{"formula": "ZrNiGa", "sg": "P-62m", "case": "r2SCAN structure", "xc": "r²SCAN", "a-axis ρ₀λ figure of merit in the constant-mean-free-path approximation [×10⁻¹⁶ Ω m²]": 224, "(ρ₀λ)_c, constant mean free path [×10⁻¹⁶ Ω m²]": 9.06, "product of bulk resistivity and electron mean free path ρ_0λ (constant λ, conductivity averaged over directions) [×10⁻¹⁶ Ω m²]": 25.1}
{"formula": "[Ga(C3H2O4)(OH)(H2O)3] in aqueous solution", "case": "octahedral, singlet, ligand bound by 2 carboxyl O; ligand, in any protonation state: malonate", "xc": "B3LYP-D4/C-PCM with no outer waters", "d(O–H) of the most positively charged hydrogen [Å]": 0.972, "E_ZPE [kJ/mol]": 373.8, "ligancy of Ga": 6}
{"formula": "amorphous Al2O3 with 7.2 OH/nm²", "case": "reaction O-H* + MoO2Cl2 → O-MoO2Cl* + HCl at a full inhibitor layer of bis(dimethylamino)dimethylsilane (bound by SiMe2(NMe2)2 + H* → SiC4H12N* + C2H7N; 1.8 per nm²), less one molecule per cell,, 1.11 nm² cell, gas at 10 Pa", "xc": "transition-state theory on HSE06-D3(BJ)//r2SCAN+rVV10", "remark": "not checked against measurements; one patch of a glass that a learned potential made; the slab has a lower form; with estimated vibrations", "Arrhenius activation energy referenced to the adsorbed state at 400 °C [eV]": 0.70, "decadic logarithm of the rate coefficient in s⁻¹ for reaction out of the adsorbed state at 400 °C": 8.0, "decadic logarithm of the reverse reaction rate constant, k in s⁻¹, at 400 °C": 8.5, "Arrhenius-form activation energy for release of the gaseous product from the surface at 400 °C [eV]": 0.46, "log10 k_des (k_des in s⁻¹) for the gaseous product at 400 °C": 12.0, "log10 γ (γ = reaction probability per collision) at 400 °C": 0.0}
{"formula": "silanol-terminated SiO2 (α-cristobalite, (101) face) with 4.9 single ≡Si–OH sites per nm²", "case": "P atom (bonded to 5 F, and to O of the surface) of intact adsorbed PF5, coverage 0.61 per nm²", "xc": "PBEsol ΔSCF on r2SCAN+rVV10 geometries", "remark": "not checked against measurements; at best metastable, as a reacted form is lower", "ΔE_B(P 2p3/2) relative to P bound to 5 F in PF5(g) [eV]": -1.91}
{"formula": "Cl⁺ fragment ion production via e⁻ + ZrH3Cl → ZrH3 + Cl⁺ + 2e⁻ in the gas phase", "xc": "ωB97M-V//ωB97X-D3(BJ)", "remark": "not checked against measurements", "thermodynamic energy threshold E_thr at 0 K [eV]": 18.26}
{"formula": "wurtzite ZnO", "sg": "P63mc", "case": "Si on Zn's site next to a vacancy of Zn, charge +1, spin 1/2, about C1 symmetry, nucleus: Si with 4 O at 1.62 to 1.67 Å, part of the defect, 5.28 Å from the atom with the most spin", "xc": "r2SCAN on HSE06 geometries", "spin density integrated over the atom's Voronoi cell [electrons]": 0.000}
{"formula": "Ce-doped t-Hf0.5Zr0.5O2 (P42/nmc, 12.5% Ce on cation sites)", "case": "clamped to the polar phase's (001) plane at -2% biaxial strain, in its own lowest orientation, one quasi-random Hf14Zr14Ce4O64 cell", "xc": "r2SCAN+rVV10", "remark": "not checked against measurements", "shortest axis of the pseudocubic unit cell [Å]": 4.991, "intermediate pseudocubic lattice constant [Å]": 5.183, "maximum pseudocubic lattice parameter [Å]": 5.241}
{"formula": "gas-phase dissociative ionization e⁻ + InCl2(OPh) → InCl2⁺ + OPh + 2 e⁻", "xc": "ωB97M-V//ωB97X-D3(BJ)", "remark": "not checked against measurements", "thermodynamic energy threshold E_thr at 0 K [eV]": 10.30}
{"formula": "gas-phase reaction Ni(CO)3(PH3) → Ni(CO)3 + PH3", "xc": "a collision-limit estimate on ωB97M-V//PBE0-D3(BJ)", "remark": "not checked against measurements", "log10 k_∞ (s⁻¹), upper bound, 200 °C": 8.3, "log10 k_∞ (s⁻¹), upper bound, 300 °C": 9.9, "log10 k_∞ (s⁻¹), upper bound, 400 °C": 11.0}
{"formula": "amorphous 2:1:2 indium-gallium-zinc oxide", "case": "O atom (bonded to 1 In, 1 Ga and 1 Zn; 3.37 Å from the defect) at an O vacancy (charge 0; the missing O was bonded to 3 In and 1 Ga; nearest metals Ga at 1.6 Å, In at 1.9 Å, In at 2.4 Å, In at 2.4 Å and Ga at 3.5 Å)", "xc": "HSE06 on r2SCAN geometries", "remark": "such values missed their lab check; a learned potential made the glass", "¹⁷O QCC (C_Q) [MHz]": 4.56}
{"formula": "Te-alloyed polar Pca2₁ HfO2 with Te on 12.5% of cation sites", "case": "stress-free, one quasi-random Hf28Te4O64 cell, uniform polarization reversal with oxygen crossing the cation planes, through Pbcm", "xc": "r2SCAN+rVV10", "mean anion displacement relative to the cations [Å]": 0.736, "effective charge per anion over the polarization reversal path [e]": -2.18}
{"formula": "polar orthorhombic (Pca21) ZrO2 with Y on 6.25% of the cation sites and compensating vacancies on 1.56% of the O sites", "case": "(001) film at -3% biaxial strain, one quasi-random Zr30Y2O63 cell, single domain, axis 1 the long one and 3 along the polarization as counted from fluorite", "xc": "r2SCAN+rVV10", "remark": "not checked against measurements", "e31 [C/m2]": -0.16, "e32 [C/m2]": -2.24, "e15 [C/m2]": 0.10, "e24 [C/m2]": 0.89}
{"formula": "monoclinic HfO2", "xc": "HSE", "Hf self-force constant along the softest principal axis [eV/Å²]": 24.0, "on-site force constant of Hf along the intermediate principal axis [eV/Å²]": 25.2, "largest eigenvalue of the on-site force-constant matrix of Hf [eV/Å²]": 25.5}
{"formula": "low-density a-InGaZnO4 (ρ = 5.24 g/cm³)", "case": "O atom (neighbours In at 2.05 Å (which has 3 O), In at 2.05 Å (5 O), In at 2.14 Å (5 O); 2.2 Å from the defect) at an O vacancy (charge +1; the missing O was bonded to 3 In and 1 Zn; nearest metals In at 1.6 Å, In at 2.0 Å, In at 2.8 Å, Zn at 2.8 Å and Zn at 3.3 Å)", "xc": "HSE06 on r2SCAN geometries", "remark": "a learned potential made the glass; this form is never the stable one in HSE06", "s-orbital spin population in the atom's PAW sphere [electrons]": 0.004, "p-electron spin moment of the atom within its PAW sphere [electrons]": 0.058}
{"formula": "dissociation step *(CH3)2NNH2 → *N(CH3)2 + *NH2 on the (110) facet of W", "xc": "r2SCAN+rVV10//rev-vdW-DF2", "remark": "not checked against measurements", "ΔE of reaction with adsorbates at infinite separation [eV]": -2.50}
{"formula": "the aqueous equilibrium [Ge(H2O)4]²⁺ ⇌ [Ge(OH)(H2O)3]⁺ + H⁺", "xc": "PBE0-D3(BJ)/SMD//B3LYP-D4 with no outer waters and a literature proton hydration energy", "remark": "the same calculation in ωB97M-V/SMD missed its lab check; the method's mean absolute error on like measurements is 4.1 log units", "−log K_a at 25 °C": -7.3}
{"formula": "BN", "sg": "F-43m", "case": "As on B's site, charge +1, 1 unpaired electron, no free-carrier scattering", "xc": "r2SCAN + T-matrix and Boltzmann transport", "remark": "this method missed its lab check on dopants that give free carriers; the defect's scattering is probably a little low; leaves out scattering by the defect's spin or reorientation", "concentration of defects at which the phonon thermal conductivity at room temperature falls by 10% [per cm³]": 2.7e+18, "concentration of defects at which the phonon thermal conductivity at room temperature falls by 50% [per cm³]": 4.8e+19}
{"formula": "Ir_i in amorphous HfSiO4", "case": "charge +3, mean over cells' lowest sites", "xc": "r²SCAN", "remark": "a learned potential made the glass", "net Bader charge of Ir [e]": 1.42, "total magnetisation [μB]": 0.7}
{"formula": "wurtzite Al0.75Sc0.25N with Zn on 2.08% of the cation sites and O on 2.08% of the anion sites", "case": "stress-free, one quasi-random Al35Sc12ZnN47O cell", "xc": "GGA-PBEsol", "remark": "the same calculation in r2SCAN+rVV10 missed its lab check", "optical dielectric constant normal to the c-axis": 5.21, "electronic dielectric constant along [0001]": 5.46}
{"formula": "gaseous SnH2(vinyl)", "case": "name: dihydrido(vinyl)tin", "xc": "binary-encounter-Bethe (BEB) theory on Hartree-Fock orbitals with an ωB97M-V threshold", "remark": "not checked against measurements", "total electron impact ionisation cross-section at 50 eV [Å²]": 9.75, "total electron impact ionisation cross-section at 70 eV [Å²]": 9.84, "total electron impact ionisation cross-section at 100 eV [Å²]": 9.19, "total electron impact ionisation cross-section at 200 eV [Å²]": 6.88, "total electron impact ionisation cross-section at 500 eV [Å²]": 3.86, "total electron impact ionisation cross-section at 1000 eV [Å²]": 2.30}
{"formula": "4H-SiC", "case": "(H_i–As_Si) defect complex, 4H polytype, charge +1, spin 1/2, on the quasi-cubic site of Si, about Cs symmetry, nucleus: H with 1 C at 1.13 Å, part of the defect, 3.51 Å from the atom with the most spin", "xc": "PBEsol on HSE06 geometries", "remark": "this charge is never the stable one", "A_iso(¹H) [MHz]": 233, "¹H anisotropic hyperfine constant b (A∥ = a + 2b) [MHz]": 2.61, "spin density integrated over the atom's Voronoi cell [electrons]": 0.106}
{"formula": "atomic H adsorbed on Si-terminated CoSi2(111) precovered with 1.3 Co(Cp) per nm²", "case": "1.49 nm² cell", "xc": "optB88-vdW//rev-vdW-DF2", "remark": "the same calculation in rev-vdW-DF2 missed its lab check on clean surfaces; the clean surface's cell may differ in width", "weakening of adsorption relative to the clean surface (positive if weaker) [eV]": 0.07}
{"formula": "reaction SiHCl3(g) + SiH2Cl2(g) → SiHCl2SiHCl2(g) + HCl(g)", "xc": "transition-state theory with Eckart tunneling on PBE0-D3(BJ)//ωB97X-D3(BJ)", "remark": "not checked against measurements", "common logarithm of the high-pressure limiting rate coefficient in cm³ molecule⁻¹ s⁻¹ at 100 °C": -46.9, "common logarithm of the high-pressure limiting rate coefficient in cm³ molecule⁻¹ s⁻¹ at 200 °C": -40.1, "common logarithm of the high-pressure limiting rate coefficient in cm³ molecule⁻¹ s⁻¹ at 300 °C": -35.5, "common logarithm of the high-pressure limiting rate coefficient in cm³ molecule⁻¹ s⁻¹ at 400 °C": -32.3}
{"formula": "NH3 on Rh(111) with 3.0 preadsorbed CH2CHCH2 per nm²", "case": "1.01 nm² cell", "xc": "rev-vdW-DF2", "d_min(N–Rh), adsorbate N to surface Rh [Å]": 2.14, "intra-adsorbate N–H bond length [Å]": 1.02}
{"formula": "gas-phase dissociation Si(NMe2)3⁻ → Si(NMe2)2 + NMe2⁻", "xc": "ωB97M-V//ωB97X-D3(BJ)", "remark": "not checked against measurements", "0 K dissociation energy [eV]": 2.54}
{"formula": "52° (-8 -3 1)/(4 1 1) asymmetric grain boundary in θ-CuAl2", "xc": "r²SCAN", "remark": "not checked against measurements", "interfacial energy of the grain boundary [J/m^2]": 0.57}
{"formula": "gas-phase dissociative ionization e⁻ + ZnMeEt → ZnMe⁺ + C2H5 + 2 e⁻", "xc": "PBE0-D3(BJ)//ωB97X-D3(BJ)", "remark": "not checked against measurements", "thermodynamic energy threshold E_thr at 0 K [eV]": 10.04}
{"formula": "pristine Mo(110)", "case": "butanethiol adsorbed, 1.12 nm² cell", "xc": "r2SCAN+rVV10", "E_ads of the molecule (negative = bound) [eV]": -2.05}
{"formula": "the reaction TiI* → Ti* + I* on Si-terminated C49-TiSi2(021) (axes a < c < b)", "xc": "harmonic transition-state theory on optB88-vdW//rev-vdW-DF2", "remark": "the same calculation in rev-vdW-DF2 missed its lab check on barriers; the surface itself rearranges", "log10 k_fwd (s⁻¹) at 200 °C": 3.8, "log10 k_fwd (s⁻¹) at 300 °C": 5.3, "log10 k_fwd (s⁻¹) at 400 °C": 6.3, "log10 of the reverse reaction rate per site in s⁻¹ at unit coverages and 300 °C": 10.5}
{"formula": "gaseous ICl", "case": "name: iodine monochloride", "xc": "ωB97M-V//ωB97X-D3(BJ)", "I 5p AO contribution to the ionized MO (vertical ionization) [%]": 78, "Cl 3p AO contribution to the ionized MO (vertical ionization) [%]": 21, "root-mean-square radius of the orbital emptied on vertical ionisation [Å]": 1.7}
{"formula": "the gas-phase dissociative ionization e⁻ + SiH2(PMe3) → SiH2 + PMe3⁺ + 2 e⁻", "xc": "CCSD(T)//ωB97X-D3(BJ)", "remark": "not checked against measurements", "thermodynamic energy threshold E_thr at 0 K [eV]": 9.46}
{"formula": "cyclo-[C(CH(CH3)2)CH(O)CHC(CH3)CHCH] on Ru(0001)", "xc": "rev-vdW-DF2", "remark": "this method missed its lab check", "formation energy taking CH4(g), H2O(g) and H2(g) as reference states [eV]": 6.67}